DFT results

Zn diffusion in the Cu bulk by r²SCAN (remark: this method missed its lab check) -> migration barrier of the pair of substitutional Zn and a vacancy on Cu sites 0.81 eV